Computed values

r²SCAN+rVV10 predicts that Cs2Sc6S9 [P-31m, trigonal] has a mass density of 3.40 g cm⁻³, a formation energy ΔE_cp relative to the most competing phases of 14 meV/atom, a crystal binding energy relative to isolated atoms of 5.34 eV atom⁻¹ and a DOS(E_F) of 0.29 per eV per atom.
r2SCAN predicts that Pd4Cu5Zn [R3m, rhombohedral] has a mass density of 10.31 g cm⁻³, a formation energy ΔE_cp relative to the most competing phases of 30 meV/atom, a crystal binding energy relative to isolated atoms of 3.95 eV atom⁻¹ and a DOS(E_F) of 0.18 per eV per atom.
r2SCAN gives Ag2Se [Cmcm] a mass density of 8.48 g cm⁻³, a formation energy ΔE_cp relative to the most competing phases of 51 meV/atom, a crystal binding energy relative to isolated atoms of 2.84 eV atom⁻¹ and a DOS(E_F) of 0.10 per eV per atom. In the lab, Ag2Se (P212121) shows a cohesive energy of 2.91 eV per atom (heats of formation). In the lab, Ag2Se (naumannite, P212121) shows a density of 8.24 g/cm³ (calculated from X-ray cell).
r²SCAN+rVV10 gives Au [P63/mmc, hexagonal] a mass density of 18.98 g cm⁻³, a formation energy ΔE_cp relative to the most competing phases of 0 meV/atom, a crystal binding energy relative to isolated atoms of 3.81 eV atom⁻¹ and a DOS(E_F) of 0.27 per eV per atom. Experimentally, Au (Fm-3m) has a cohesive energy of 3.9 eV per atom (sublimation energy). Experimentally, Au (fcc, Fm-3m) has a density of 19.32 g/cm³ (273 K).
r2SCAN predicts that Ca3CdTe4O16 [P2] has a mass density of 5.05 g cm⁻³, a formation energy ΔE_cp relative to the most competing phases of 2 meV/atom and a crystal binding energy relative to isolated atoms of 4.35 eV atom⁻¹.
r²SCAN+rVV10 gives Ge15As8Te4 [Pm-3n] a mass density of 6.11 g cm⁻³, a formation energy ΔE_cp relative to the most competing phases of 78 meV/atom and a crystal binding energy relative to isolated atoms of 3.51 eV atom⁻¹.
r2SCAN predicts that Co8Mn7CrS16 [P-4, tetragonal] has a mass density of 3.79 g cm⁻³, a formation energy ΔE_cp relative to the most competing phases of 49 meV/atom and a crystal binding energy relative to isolated atoms of 4.24 eV atom⁻¹.
r²SCAN+rVV10 predicts that Cu4ScO5 [I4/m, tetragonal] has a mass density of 6.49 g cm⁻³, a formation energy ΔE_cp relative to the most competing phases of 174 meV/atom, a crystal binding energy relative to isolated atoms of 4.86 eV atom⁻¹ and a DOS(E_F) of 0.34 per eV per atom.
r²SCAN+rVV10 predicts that ScIn3Se6 [R3] has a mass density of 5.69 g cm⁻³, a formation energy ΔE_cp relative to the most competing phases of 44 meV/atom and a crystal binding energy relative to isolated atoms of 3.78 eV atom⁻¹.
r²SCAN+rVV10 predicts that As2Te3 [C2, monoclinic] has a mass density of 5.59 g cm⁻³, a formation energy ΔE_cp relative to the most competing phases of 43 meV/atom and a crystal binding energy relative to isolated atoms of 2.69 eV atom⁻¹. Measurements on As2Te3 (C2/m) find a cohesive energy of 2.64 eV per atom (heats of formation). Measurements on As2Te3 (monoclinic, C2/m) find a density of 6 g/cm³ (single crystal, 293 K).
r2SCAN predicts that Zr19TiSnSb12N3 [Cm, monoclinic] has a mass density of 7.59 g cm⁻³, a formation energy ΔE_cp relative to the most competing phases of 57 meV/atom, a crystal binding energy relative to isolated atoms of 5.42 eV atom⁻¹ and a DOS(E_F) of 0.54 per eV per atom.
r2SCAN gives BiAlS2 [P2/c, monoclinic] a mass density of 5.64 g cm⁻³, a formation energy ΔE_cp relative to the most competing phases of 30 meV/atom and a DOS(E_F) of 0.11 per eV per atom.
r2SCAN gives Ho4Se [Pbcm] a mass density of 8.60 g cm⁻³.
r²SCAN+rVV10 gives PbBeF4 [Pnma, orthorhombic] a mass density of 6.53 g cm⁻³, a formation energy ΔE_cp relative to the most competing phases of -36 meV/atom and a crystal binding energy relative to isolated atoms of 4.85 eV atom⁻¹.
r2SCAN predicts that LiGeS [R-3m, rhombohedral] has a mass density of 3.06 g cm⁻³, a formation energy ΔE_cp relative to the most competing phases of 51 meV/atom and a crystal binding energy relative to isolated atoms of 3.66 eV atom⁻¹.
r²SCAN+rVV10 predicts that Mg3WN4 [Pmn21, orthorhombic] has a mass density of 5.06 g cm⁻³, a formation energy ΔE_cp relative to the most competing phases of 27 meV/atom and a crystal binding energy relative to isolated atoms of 5.21 eV atom⁻¹.
r²SCAN+rVV10 predicts that TlNdP2S7 [P21/c, monoclinic] has a mass density of 3.96 g cm⁻³ and a formation energy ΔE_cp relative to the most competing phases of -19 meV/atom.
r2SCAN predicts that ZrAg3 [I4/mmm, tetragonal] has a mass density of 9.38 g cm⁻³, a formation energy ΔE_cp relative to the most competing phases of 78 meV/atom, a crystal binding energy relative to isolated atoms of 3.56 eV atom⁻¹ and a DOS(E_F) of 0.63 per eV per atom.
r²SCAN+rVV10 predicts that InSnI3 [R-3, rhombohedral] has a mass density of 4.73 g cm⁻³, a formation energy ΔE_cp relative to the most competing phases of 54 meV/atom and a crystal binding energy relative to isolated atoms of 2.56 eV atom⁻¹.
r2SCAN gives TaIrPd4Pb2 [I4/mmm, tetragonal] a mass density of 12.72 g cm⁻³, a formation energy ΔE_cp relative to the most competing phases of 122 meV/atom, a crystal binding energy relative to isolated atoms of 4.95 eV atom⁻¹ and a DOS(E_F) of 0.78 per eV per atom.
r²SCAN+U gives Mg2HfV2O6 [Pnma, orthorhombic] a mass density of 5.96 g cm⁻³ and a formation energy ΔE_cp relative to the most competing phases of 74 meV/atom.
r2SCAN predicts that Li3Cd2SbO6 [Fddd] has a mass density of 5.89 g cm⁻³, a formation energy ΔE_cp relative to the most competing phases of 28 meV/atom and a crystal binding energy relative to isolated atoms of 3.94 eV atom⁻¹.
vdW-DF-cx gives Pb2ThO4 [I4/mmm, tetragonal] a mass density of 9.63 g cm⁻³ and a formation energy ΔE_cp relative to the most competing phases of 36 meV/atom.
r2SCAN predicts that Ce6TaN8 [Fm-3m, cubic] has a mass density of 7.70 g cm⁻³, a formation energy ΔE_cp relative to the most competing phases of 73 meV/atom, a crystal binding energy relative to isolated atoms of 6.25 eV atom⁻¹ and a DOS(E_F) of 0.97 per eV per atom.